Simulation summary

When the reaction O-SiMe(NMe2)2* + NH3 → O-SiMe(NH2)(NMe2)* + HNMe2 (co-reactant's ligand exchange; following O-H* + SiMe(NMe2)3 → O-SiMe(NMe2)2* + HNMe2; the grafted Si is bonded to one O of the surface) on (101) face of α-cristobalite (SiO2) bearing 4.9 single silanols (≡Si–OH) per square nanometre (1.63 nm² surface cell) is calculated with r2SCAN+rVV10, the saddle-point distance R(Si···N) of the bond formed in the reaction is 1.93 angstrom, the saddle-point distance R(H···O) of the bond formed in the reaction is 1.57 angstrom, the saddle-point distance R(H···N) of the bond formed in the reaction is 1.04 angstrom, the TS bond length of the scissile N-H bond is 1.08 angstrom, the TS bond length of the scissile O-H bond is 1.70 angstrom and the TS bond length of the scissile Si-N bond is 2.29 angstrom.